Calculated properties

Within LDA, orthorhombic ordered Ba₀.₅Sr₀.₅O₂ [Cmmm] (remark: doubtful: it includes the strain energy of another functional's geometry) is found to have an energy of mixing from BaO2 and SrO2 in the I4/mmm structure of 29.91 meV/atom.
orthorhombic ordered Ba₀.₇₅Sr₀.₂₅O₂ [Immm] was studied in r2SCAN (remark: doubtful: the cell and its end members may not have kept one structure), where its energy of mixing from BaO2 and SrO2 in the I4/mmm structure equals 14.16 meV/atom.
Within r2SCAN, orthorhombic ordered Ba₀.₂₅Sr₀.₇₅O₂ [Immm] (remark: doubtful: the cell and its end members may not have kept one structure) is found to have an energy of mixing from BaO2 and SrO2 in the I4/mmm structure of 17.55 meV/atom.